[PBEsol on r2SCAN+rVV10 geometries] perovskite SrHfO3 with 1 Hf replaced by Ga and 1 O by F in a supercell of 8 formula units, lowest-energy configuration found, zero stress, space group P1, pseudocubic axes with a ≤ b ≤ c (remark: not checked against measurements): mean Born effective charge of Ga along a = 3.86 e, mean Born effective charge of Ga along b = 3.90 e, mean Born effective charge of Ga along c = 3.23 e, mean Born effective charge of O along a = -2.70 e, mean Born effective charge of O along b = -2.70 e, mean Born effective charge of O along c = -2.59 e
[HSE06 hybrid DFT] AlN (wurtzite), Mg content 8.33% and Hf content 8.33% of cation sites, zero external stress, random alloy modelled by one Al40Mg4Hf4N48 SQS, no domain walls (remark: not checked against measurements): elastic constant C11 = 357 GPa, elastic constant C12 = 142 GPa, elastic constant C13 = 117 GPa, elastic constant C33 = 301 GPa, elastic constant C44 = 111 GPa